the gas-phase dissociative electron attachment e⁻ + ZnMeF → ZnMe⁻ + F was studied in PBE0-D3(BJ)//ωB97X-D3(BJ) (remark: not checked against measurements), where its thermochemical threshold energy at 0 K equals 4.61 eV.
Within r²SCAN ΔSCF on r²SCAN+rVV10 geometries, a P atom (in ClP; bonded to Cl, and to O and 2 Ru of the surface) of reacted PCl3 (split into ClP (on O and Ru) and 2 × Cl (on Ru)) on (0001) face of ruthenium with 25% of its hcp hollows filled by oxygen in a 2×2 superstructure (adsorbed at an areal density of 0.99/nm²) (remark: not checked against measurements; other products may be lower) is found to have a core-level P 2p3/2 binding-energy shift (relative to P bonded to 3 Cl in gaseous PCl3, after adding the adsorbate-free surface's work function) of -4.20 eV, an initial-state part of the P 2p3/2 shift (relative to P bonded to 3 Cl in gaseous PCl3, after adding the adsorbate-free surface's work function) of -0.87 eV and a final-state (screening) part of the P 2p3/2 shift (relative to P bonded to 3 Cl in gaseous PCl3, after adding the adsorbate-free surface's work function) of -3.33 eV.
Within B3LYP-D4/C-PCM with 12 explicit outer waters, [Sn(C<sub>2</sub>H<sub>8</sub>NO)(OH)(H<sub>2</sub>O)<sub>2</sub>]2+ in water (seesaw, singlet, ligand bound by 1 alcohol OH, protonated at amine N and coordinated alcohol O; ligand, in any protonation state: ethanolamine) is found to have a mean bond length from Sn to the ligand's alcohol OH of 2.557 Å, a mean bond length from Sn to hydroxide of 2.100 Å, a mean bond length from Sn to water of 2.348 Å, a number of hydrogen bonds donated to the outer waters of 8 and a number of hydrogen bonds accepted from the outer waters of 1.
the gas-phase dissociative electron attachment e⁻ + SiH(NsBu2) → SiH⁻ + NsBu2 was studied in ωB97M-V//ωB97X-D3(BJ) (remark: not checked against measurements), where its thermochemical threshold energy at 0 K equals 2.88 eV.
Within CCSD(T)//ωB97X-D3(BJ), the reaction Ga(CF<sub>3</sub>)(g) + e⁻ → Ga⁺(g) + CF<sub>3</sub>⁻(g) + e⁻ (remark: not checked against measurements) is found to have a thermochemical threshold energy at 0 K of 7.01 eV.
Within PBEsol on r²SCAN+rVV10 geometries, anatase TiO<sub>2</sub> co-doped with 1 Gd and 1 Ta on Ti sites per 8 formula units (most stable configuration found, fully relaxed cell, P1 symmetry, ideal anatase axes with a ≤ b) (remark: not checked against measurements) is found to have a mean Born effective charge of Ti along a of 6.24 e, a mean Born effective charge of Ti along b of 6.16 e, a mean Born effective charge of Ti along c of 5.22 e, a mean Born effective charge of Gd along a of 3.85 e, a mean Born effective charge of Gd along b of 4.17 e and a mean Born effective charge of Gd along c of 4.36 e.
Within HSE06 on r²SCAN+rVV10 geometries, Gd-doped wurtzite AlN with Gd on 16.7% of cation sites (film orientation (0001), +3% biaxial strain, single quasi-random Al<sub>40</sub>Gd<sub>8</sub>N<sub>48</sub> supercell, lowest unconstrained path located for switching 48 formula units) (remark: 4f levels left out) is found to have a calculated band gap (at the transition state) of 3.8 eV.
H2O adsorbed on a full inhibitor layer of acetic acid (bound by AcOH + OH* → C2H3O2* + H2O; 4.1 per nm²) on amorphous TiO2 with 4.1 OH per nm² (1.46 nm² cell) was studied in rev-vdW-DF2//r²SCAN+rVV10 (remark: r2SCAN+rVV10 missed its lab check on layers' densities and losses; includes a rearrangement of the surface; one patch of a glass that a learned potential made), where its molecular adsorption energy (negative if bound) equals -0.67 eV.
Within ωB97M-V//ωB97X-D3(BJ), gaseous GaH2(OSiMe3) (name: dihydrido(trimethylsiloxo)gallium) is found to have a Ga 4p share of the extra electron's orbital in the relaxed anion of 64 %, a Ga 4s share of the extra electron's orbital in the relaxed anion of 16 %, a H 1s share of the extra electron's orbital in the relaxed anion of 11 %, a O 2p share of the extra electron's orbital in the relaxed anion of 5 %, a share of the extra electron's orbital in the relaxed anion that lies outside the free atoms' occupied shells of 4 % and a root-mean-square radius of the extra electron's orbital in the relaxed anion of 2.0 Å.
An In atom (bonded to 5 O; 3.91 Å from the defect) at an O vacancy (charge +2; the missing O was bonded to 1 Ga and 2 Zn; nearest metals Zn at 2.6 Å, Zn at 2.8 Å, Zn at 2.9 Å, Ga at 2.9 Å and Ga at 3.5 Å) in amorphous form of InGaZnO<sub>4</sub> was studied in r2SCAN meta-GGA (remark: not checked against measurements; a learned potential made the glass; without the cell's charged background, about 0.2 eV higher per unit of positive charge; with the core hole its sign may differ), where its initial-state In 1s binding-energy shift (relative to its element's mean in the defect-free film) equals -0.13 eV and its initial-state In 1s binding-energy shift (relative to the same atom without the defect) equals 0.07 eV.
An F atom (bonded to 2 Al of the surface) of reacted XeF2 (split into Xe (with no bond to the surface) and 2 × F (on Al)) on Al<sub>2</sub>O<sub>3</sub> (amorphous, 7.2 surface OH per nm²) (adsorbed at an areal density of 0.90/nm²) was studied in HSE06 ΔSCF on r²SCAN+rVV10 geometries (remark: its lab check passed, but had no case like this; one small patch, and a learned potential made the glass; the surface is metastable, as it has a lower form; other products may be lower), where its core-level F 1s binding energy (from the vacuum level of the adsorbate-free surface, calibrated to one measured line) equals 689.96 eV.
gaseous GeCl2(PMe3) (name: dichloro(trimethylphosphine)germanium) was studied in ωB97M-V//ωB97X-D3(BJ), where its Ge 4p share of the extra electron's orbital in the relaxed anion equals 81 %, its Cl 3p share of the extra electron's orbital in the relaxed anion equals 9 % and its root-mean-square radius of the extra electron's orbital in the relaxed anion equals 2.0 Å.